Calculated properties

ZrSiO4 in I41/amd, La on Zr's site next to La on Zr's site, charge -1, spin 1/2, about Cs symmetry, nucleus: Si with 4 O at 1.60 to 1.62 Å, 1.62 Å from the atom with the most spin by HSE06 (remark: the isotropic part lacks core polarization) -> ²⁹Si a_iso 24.4 MHz, axial spin-dipolar term b of the ²⁹Si A-tensor (A∥ = a_iso + 2b) -0.55 MHz
unsupported 6-cation-layer HfO2 (101) slab cleaved from the tetragonal P42/nmc phase, indexed on a 3.6 × 3.6 × 5.2 Å cell, with 2 H2O taken up on each face, doped with 1 Si for Hf per 45 Å² cell, dopants in the outermost cation layer at the face with the lower vacuum level before doping by r2SCAN on r2SCAN+rVV10 geometries (remark: not checked against measurements; includes the doped film's leaving its phase; sensitive to the arrangement of H) -> dopant-induced change in the vacuum energy difference across the slab (surface with higher E_vac before doping minus the opposite surface) 1.65 eV
clean InP(110) surface, O atom (bonded to H and C; donating an H bond to O) of intact adsorbed hexafluoroacetylacetone (enol), adsorbed at an areal density of 0.68/nm² by r2SCAN+rVV10 -> bonded O–H distance 0.99 Å, bonded O–C distance 1.39 Å, length of the hydrogen bond donated to oxygen, measured between H and the acceptor 1.65 Å, height above the topmost non-hydrogen atom of the adsorbate-free surface 1.2 Å
interstitial La atom in Si-rich hydrogenated amorphous silicon nitride (a-SiN:H) containing 13 at.% H, q = +1, mean over supercells by PBEsol on r2SCAN geometries (remark: not checked against measurements; the glass is a bond-switching model) -> barrier for 10 Å migration out of its deepest site 2.66 eV
α-aluminum oxide, lanthanum-vacancy pair (La_{Al}–V_{O}), charge -1, spin 1/2, about C1 symmetry, nucleus: O with 3 Al at 1.79 to 1.90 Å and 1 La at 2.45 Å, 2.45 Å from the atom with the most spin by DD-PBE0 on HSE06 geometries -> ¹⁷O A_iso -33.1 MHz, ¹⁷O dipolar hyperfine coupling T (A∥ = a_iso + 2T) -5.36 MHz, ¹⁷O C_Q 2.85 MHz, N↑ − N↓ in the atom's Voronoi cell 0.050 electrons
divanadium nitride in No. 162, Rh dissolved, rich limits from the elemental reference phases or the onset of spontaneous vacancy formation, neglecting secondary compound phases by optB86b-vdW on r2SCAN geometries (remark: the same calculation in r2SCAN missed its lab check) -> equilibrium activation energy for diffusion by the V vacancy mechanism, relative to its most stable site (V-rich limit) 5.11 eV, activation energy for V-vacancy-mediated diffusion at equilibrium under N-rich conditions, referenced to the most stable site 3.47 eV
0°-aligned (parallel) bilayer of MgCl2 on its sliding path from AbC–AbC to AbC–BcA stacking, stacking listed bottom to top, anions in uppercase by r2SCAN+rVV10 (remark: not checked against measurements) -> interlayer binding energy (in AbC BcA stacking) 10.95 meV/Å², barrier for layer sliding away from the AbC BcA registry 9.81 meV per unit cell, sliding barrier per area (out of AbC BcA stacking) 0.868 meV/Å², sliding barrier out of AbC AbC stacking 9.54 meV per unit cell, peak interlayer shear stress (out of AbC BcA stacking) 208 MPa
reaction Sc(Me-amd)Cp2(g) + 4 Al(CH3)3(g) → Al3Sc(s) + AlCp(g) + 19/2 C2H4(g) + 2 HCN(g) + 5 H2(g), Me-amd: N,N'-dimethylacetamidinate by rev-vdW-DF2 (remark: this method missed its lab check, putting depositions too far uphill) -> ΔE_elec of reaction 13.12 eV, Δ_rG at 200 °C, p_i = 1 bar for every gas 4.70 eV, Δ_rG at 300 °C, p_i = 1 bar for every gas 3.19 eV, Δ_rG at 400 °C, p_i = 1 bar for every gas 1.71 eV
the reaction Si2H6* → 2 SiH3* on Si-terminated tetragonal WSi2(112) precovered with 8.0 Cl per nm², 1.24 nm² cell by rev-vdW-DF2 (remark: this method missed its lab check on clean surfaces' barriers; the surface itself rearranges; the layer has a lower arrangement that the search missed; may include a further rebuilding of the surface; no saddle, and the path may rise further) -> energy of the highest point on the proposed path relative to the adsorbed reactant 2.90 eV, maximum energy along the proposed path relative to the separately adsorbed products 2.75 eV
Pt transport along the coincidence interface of Cu(111) with β-Si3N4(0001), 9:1 heterointerface supercell, azimuthal angle 0°, misfit strain of -0.3% and -0.3% accommodated in Si3N4 by RPBE (remark: the same calculation in r2SCAN missed its lab check; an idealized interface) -> energy difference between substitutional Pt and the most stable state of Pt there 0.00 eV, relative energy of the substitutional Pt–vacancy pair on Cu sites, referenced to the most stable Pt state there 0.60 eV, E(Pt interstitial or interstitialcy) − E(most stable Pt state there) 0.29 eV
tetragonal rutile stannic oxide, antimony-vacancy pair (Sb_{Sn}–V_{Sn}), charge -2, spin 1/2, about C1 symmetry, nucleus: O with 2 Sn at 2.06 to 2.09 Å, with the most spin by HSE06 (remark: not fully relaxed) -> PAW-sphere p spin population of the atom 0.723 electrons
bare monoclinic HfO2(-111), surface O atom (bonded to 2 Hf, and to Si of the adsorbate; 0.1 Å above the adsorbate-free surface's top heavy atom) beside reacted SiMe3F (split into C3H9Si (on O) and F (on Hf)), coverage 0.76 per nm² by r2SCAN+rVV10 (remark: other products may be lower) -> length of the shortest oxygen–hafnium bond 2.15 Å, maximum bond distance r_max(O–Hf) 2.17 Å, surface–adsorbate O–Si bond length 1.67 Å
substitutional zinc (Zn_Hf) near the interface in an amorphous HfO2-on-InGa3Zn2O8 stack, both layers amorphous, 1.3 Å inside a-HfO2 from interface #2, 6 oxygen neighbours, Fermi level at the amorphous InGa3Zn2O8 VBM, relative to bulk hcp Zn and hcp Hf by r2SCAN (remark: one site in one model; not converged with the cell's size; not checked against measurements) -> formation energy (q = -2) 10.63 eV
hydroxylated monoclinic ZrO2 (-111) with terminal OH, bridging OH and H2O densities of 2.3, 2.3 and 2.3 nm⁻² respectively, reaction O-H* + Ti(OiPr)4 → O-Ti(OiPr)3* + iPrOH (first ligand exchange), 1.33 nm² simulation cell by r2SCAN+rVV10 (remark: this method missed its lab check on barriers; the path ends above the lowest product, and the step's own rise may be far lower) -> overall energy barrier including desorption (largest rise from any state to a later one) 1.68 eV
one iridium atom incorporated in MnP-type RhSi at the rhodium lattice site 0.5 Å below the (011) surface terminated by silicon, c > a > b cell setting by RPBE on rescaled rev-vdW-DF2 geometries (remark: the same calculation in rev-vdW-DF2 missed its lab check on pure metals) -> substitutional formation energy E_form (Ir supplied by solid iridium, Rh removed to solid rhodium) 0.25 eV, segregation energy ΔE_seg referenced to a like site 3.3 Å beneath the surface (negative values favour this site) 0.02 eV
HCOO adsorbed on Ru(0001) precovered with 1.3 hfac per nm², 1.59 nm² cell, hfac: hexafluoroacetylacetonate by rev-vdW-DF2 -> net charge of the adsorbed species by Bader analysis -0.55 e, work function change upon adsorption, ΔΦ -0.22 eV, highest harmonic vibrational frequency of the adsorbate 2965 cm⁻¹
Cu(110) (clean surface), ordered monolayer of the phosphonic acid C4H11O3P (R-PO(OH)2 → RPO3H* + ½ H2, R = butyl) by r2SCAN+rVV10 on rev-vdW-DF2 geometries (remark: not checked against measurements; a thicker slab binds a little more weakly; a small difference, which magnifies errors) -> incremental reaction energy per added molecule (3.19 → 3.72 nm⁻², negative if exothermic) -3.1 eV, incremental reaction energy per added molecule (3.72 → 4.46 nm⁻², negative if exothermic) -2.6 eV
the reaction N2O* → N2* + O* on Ir(111) precovered with 1.9 hfac per nm², 1.61 nm² cell, hfac: hexafluoroacetylacetonate by rev-vdW-DF2 -> breaking N-O bond distance at the TS 1.51 Å, ν‡ (magnitude of the imaginary frequency, fixed slab) 435 cm⁻¹, q_ads(TS), net Bader charge -0.69 e, zero-point vibrational energy correction to the forward reaction barrier -0.04 eV
Mo(110), with half a layer of O in threefold hollows (2×1), N atom (in C9H24N3Zr; bonded to 2 C and Zr; one of 2 alike) of reacted Zr(NEtMe)4 (split into C9H24N3Zr (on Mo and O) and C3H8N (on Mo)), coverage 0.55 per nm² by r2SCAN ΔSCF on r2SCAN+rVV10 geometries (remark: not checked against measurements; other products may be lower) -> core-level N 1s binding-energy shift (relative to N bonded to 2 C and Zr in gaseous Zr(NEtMe)4, after adding the adsorbate-free surface's work function) -0.02 eV, initial-state part of the N 1s shift (relative to N bonded to 2 C and Zr in gaseous Zr(NEtMe)4, after adding the adsorbate-free surface's work function) 1.79 eV, final-state (screening) part of the N 1s shift (relative to N bonded to 2 C and Zr in gaseous Zr(NEtMe)4, after adding the adsorbate-free surface's work function) -1.81 eV
the reaction Co(acac)3* → Co(acac)2* + acac* on Si-terminated CoSi2(111) precovered with 4.0 Si per nm², 1.49 nm² cell, acac: acetylacetonate by r2SCAN+rVV10//rev-vdW-DF2 (remark: this method puts whole depositions too far uphill; the surface itself rearranges) -> reaction energy E_rxn, non-interacting separate adsorbates -1.40 eV
GeSe2 glass, one NH3 molecule, solute at rest in its lowest-energy site in one amorphous cell, centred 2.79 Å from the nearest atom of the solute-free host, minimum solute–host separation r(N–Ge) = 1.99 Å by r2SCAN+rVV10 (remark: a learned potential made the glass; bonds of the glass change) -> 7th highest guest harmonic frequency in the frozen-host approximation 840 cm⁻¹, 8th highest guest harmonic frequency in the frozen-host approximation 810 cm⁻¹, 9th highest guest harmonic frequency in the frozen-host approximation 440 cm⁻¹, 10th highest guest harmonic frequency in the frozen-host approximation 240 cm⁻¹, 11th highest guest harmonic frequency in the frozen-host approximation 240 cm⁻¹, 12th highest guest harmonic frequency in the frozen-host approximation 180 cm⁻¹
amorphous GaZnO_x (Ga/Zn = 1/1), O atom (bonded to 2 Ga and 1 Zn at 1.83 to 1.94 Å), non-defective cell, melt-quench realization 8 by r2SCAN with semicore states (remark: such values missed their lab check; a learned potential made the glass) -> ¹⁷O quadrupolar coupling constant C_Q 5.26 MHz
N grain-boundary diffusion in the Σ = 11 (113)[1-10] symmetric tilt GB of FCC Au by RPBE (remark: the same calculation in r2SCAN missed its lab check) -> Q along [1-10] (formation + migration) 0.54 eV, Q along [33-2] (formation + migration) 0.65 eV, activation energy difference relative to bulk diffusion, along the easiest direction -0.11 eV, activation energy in the easiest direction minus the bulk value, plus the segregation energy -0.37 eV
adsorbate-free Pd (111) facet, surface Pd atom (bonded to 9 Pd, and to W of the adsorbate; 0.1 Å below the adsorbate-free surface's top heavy atom) beside reacted W(CO)6 (split into C5O5W (on Pd) and CO (on Pd)), adsorbed at an areal density of 0.95/nm² by r2SCAN on r2SCAN+rVV10 geometries (remark: other products may be lower) -> Bader effective charge of palladium in the ground state -0.12 e, Bader atomic charge q(Pd) in the core-hole final state, hole charge counted 0.07 e
Si3N4 (amorphous, surface NH2: 4.3 nm⁻², surface NH: 4.3 nm⁻²), etch step (*N)2(*NH)SiF + HF(g) + NH3(g) → (*N)2SiF2 + *NH2 + NH3(g) (HF breaking the Si-N back bond (to *NH), with NH3 as the proton's relay), Si site with initial bond lengths Si-F 1.61 Å and Si-N 1.70, 1.78, 1.82 Å, breaking the 1.70 Å bond, 1.16 nm² cell by RPBE//r2SCAN+rVV10 (remark: not checked against measurements; a proton is already shared or passed in the adsorbed state; one patch of a glass that a learned potential made; one site of one small amorphous model; the surface is metastable, as it has a lower form) -> E(slab with both reactants co-adsorbed) − E(slab) − ΣE(isolated molecules) -0.85 eV
zinc-blende GaAs in F-43m, Sn on Ga's site next to a vacancy of As, charge +1, spin 1/2, about Cs symmetry, nucleus: Ga with 3 As at 2.48 to 2.50 Å, with the most spin by r2SCAN on HSE06 geometries (remark: this charge is never the stable one; the isotropic part lacks core polarization; in a test radical the isotropic part was over 25% off the all-electron value) -> ⁶⁹Ga isotropic hyperfine coupling 1936 MHz, ⁶⁹Ga anisotropic hyperfine parameter b (A∥ = a + 2b) 67.2 MHz
perovskite BaTiO3 with 1 Zn for Ba in 8 formula units, stress-free, space group P4mm, pseudocubic axes a ≤ b ≤ c by PBEsol (remark: the same calculation in r2SCAN+rVV10 missed its lab check; the cell is polar, so this may be a frozen ferroelectric's response) -> soft-mode frequency ω_s in the a direction 82 cm⁻¹, soft-mode frequency (E ∥ b) 82 cm⁻¹, soft-mode wavenumber along c 161 cm⁻¹, soft-mode dielectric strength normalised to the sum over all polar phonons (E ∥ a) 0.38, soft-mode fraction of the ionic dielectric constant along b 0.38, soft-mode dielectric strength normalised to the sum over all polar phonons (E ∥ c) 0.41
silicon carbide in No. 186, Si PKA, 4H, [1 -0.61 -0.39 0.7] PKA from one of the symmetry-inequivalent sites, CN = 4 (C), 192-atom box, 0 K, 33° off a NN direction, impact parameter b = 0.7 Å for Si at 3.0 Å downrange by r2SCAN molecular dynamics (remark: not checked against measurements) -> total formation energy of the relaxed defects left by a recoil of 81 eV 6.46 eV, total formation energy of the relaxed defects left by a recoil of 88.7 eV 10.44 eV
bare TiN(100), C atom (bonded to 2 H, N and C) of intact adsorbed HNEtMe, coverage 0.86 per nm² by RPBE ΔSCF on r2SCAN+rVV10 geometries (remark: not checked against measurements; the hole is probably overscreened in this small cell) -> core-level C 1s binding-energy shift (relative to C bonded to 2 H, N and C in gaseous HNEtMe, after adding the adsorbate-free surface's work function) -1.46 eV
rocksalt magnesia, gallium-nitrogen pair (Ga_{Mg}–N_{O}), charge -1, spin 1/2, about C4v symmetry, nucleus: Mg with 6 O at 1.97 to 2.12 Å, 4.46 Å from the atom with the most spin by DD-PBE0 on HSE06 geometries (remark: this charge is never the stable one) -> ²⁵Mg quadrupolar coupling constant C_Q -8.59 MHz, N↑ − N↓ in the atom's Voronoi cell 0.010 electrons
H2O2 oxidation of the Ge–Ge linkage of Ge(GeH3)2(OH)-GeH3 (a molecular model of germanium) in water, microsolvated by 3 additional waters, 1 mol/L etchant, concerted oxidation by ωB97M-V/SMD//B3LYP-D4 (remark: this method missed its lab check; ωB97M-V's barriers for Ge and SiGe are far above those from measured etch rates) -> gas-phase electronic contribution to ΔG‡ at 25 °C 62.6 kJ mol⁻¹, continuum solvation contribution to the Gibbs energy of activation at 25 °C 33.4 kJ mol⁻¹, zero-point vibrational energy (ZPVE) contribution to the Gibbs energy of activation at 25 °C 0.7 kJ mol⁻¹, thermal enthalpy contribution to the Gibbs free energy of activation at 25 °C 0.3 kJ mol⁻¹
SrO-terminated tetragonal SrTiO3(001), hydroxylated and reconstructed, with bridging OH (two Sr each) and lattice OH, and F in place of 6.6 OH per nm², in-plane supercell area: 1.21 nm2 by RPBE//r2SCAN+rVV10 -> shift of the vacuum level from the unmodified surface, relative to the potential deep in the slab 1.44 eV